Calculated properties

NbVO5 (P4/n)
functional: DFT-r2SCAN
compression modulus: 42 GPa